vdW-DF3-opt2 predicts that a sheet of TlOCl (Pmmn) (2 layers) has an electron affinity (EA) of 6.67 eV.
TASK gives a (001) film of ScSe2 (about 10 Å thick, with Te for the outermost Se) an electron affinity (EA) of 3.37 eV.
HSE03 gives a (010)-oriented surface of Fr2I5Na3 (C2/m) (4.9 Å thick film) an electron affinity (EA) of 1.52 eV.
HSE06 predicts that the (100) surface of Cs2Rb2OAt2 (I4/mmm) (5.7 Å film) has an electron affinity (EA) of 1.52 eV.
r2SCAN predicts that a (11-20)-oriented surface of CdPb2STe2 (P-3m1) (10.8 Å thick film) has an electron affinity (EA) of 3.70 eV.
BEEF-vdW predicts that the (11-20) surface of BaTa2O6 (P-31m) (8.0 Å film) has an electron affinity (EA) of 3.53 eV.
r2SCAN+D3(BJ)-ATM gives a (010)-oriented surface of BiNSr2Zn (P21/m) (4.2 Å thick film) an electron affinity (EA) of 1.93 eV.
HISS gives the (101) surface of MgIn2Po4 (I-42m) (5.7 Å film) an electron affinity (EA) of 4.27 eV.
GAM gives a 2D sheet of CdH3I3S (P1) (4L) (remark: doubtful) an electron affinity (EA) of 3.18 eV.
HISS predicts that a 2D sheet of CaPS3 has an electron affinity (EA) of 3.56 eV.
rVV10 predicts that a sheet of Zr3S2Se4 (C2/m) (1 layer) has an electron affinity (EA) of 5.27 eV.
HSE12s gives a neutral silicon vacancy (next to 4 Si) in a sheet of SeSi2 (calculated in a cell of 24 atoms) (remark: doubtful) an electron affinity (EA) of 4.75 eV.
r2SCAN+D4 predicts that a sheet of In2TeSe (Cm) (1 layer) (remark: doubtful) has an electron affinity (EA) of 3.73 eV.
mTASK gives a (100)-oriented surface of GaTaO4 (gallium tantalate) (C2/m) (18.0 Å thick film) an electron affinity (EA) of 0.94 eV.
HISS+SOC predicts that a (110)-oriented surface of F6HgPb2 (Immm) (10.0 Å thick film) has an electron affinity (EA) of 3.19 eV.
HSE06 gives the (0001) surface of CdO (P63/mmc) (11.8 Å film) an electron affinity (EA) of 4.35 eV.
PBEsol predicts that the (001) surface of SnO2 (Fd-3m) (11.2 Å film) has an electron affinity (EA) of 5.24 eV. In the lab, SnO2 (P42/mnm) shows an electron affinity of 4.8 eV.
HISS predicts that a (010)-oriented surface of BeMgSe2 (Cm) (5.8 Å thick film) has an electron affinity (EA) of 3.14 eV.
HSE06 gives the (010) surface of NaLiTe (Pnma) (11.4 Å film) an electron affinity (EA) of 2.28 eV.
HISS+SOC predicts that a (110)-oriented surface of Cd2SnO4 (cadmium stannate) (C2/m) (12.5 Å thick film) has an electron affinity (EA) of 4.70 eV.
LDA gives a (100)-oriented surface of HI2K (I4/mcm) (7.9 Å thick film) an electron affinity (EA) of 1.87 eV.
r2SCAN predicts that a (110)-oriented surface of BrF2KPb (Cmcm) (10.8 Å thick film) has an electron affinity (EA) of 1.10 eV.
LDA gives the (100) surface of BaBiS2F (P4/nmm) (10.5 Å film) an electron affinity (EA) of 4.68 eV.
r2SCAN predicts that a (010)-oriented surface of CdCuGaS3 (Cm) (5.7 Å thick film) has an electron affinity (EA) of 3.81 eV.